First-principles data

| Compound | Space group | System | Method | Result |
|---|---|---|---|---|
| orthorhombic SnLa2O5 | Pnma, orthorhombic | temperature: 300 | Boltzmann equation in r2SCAN | mean relative spectral width of the phonon modes at 300 K from Boltzmann transport theory at the r²SCAN level 9.04 % |
| monoclinic InCu2S3 | Cc, monoclinic | temperature: 300 | Boltzmann equation in r2SCAN | mean relative spectral width of the phonon modes at 300 K from Boltzmann transport theory at the r²SCAN level 1.33 %; r2SCAN BTE coherent share of κ_lat at 300 K 1.07 % |
| tetragonal AlCu3Se4 | I-42m, tetragonal | temperature: 300, grain: 1 | Boltzmann equation in r2SCAN | mean relative spectral width of the phonon modes at 300 K from Boltzmann transport theory at the r²SCAN level 1.17 %; r2SCAN BTE coherent share of κ_lat at 300 K 1.20 % |
| tetragonal Cu2SrGeS4 | I-42m, tetragonal | - | Boltzmann equation in r2SCAN+rVV10 | mean relative spectral width of the phonon modes at 300 K from Boltzmann transport theory at the r²SCAN level 8.55 % |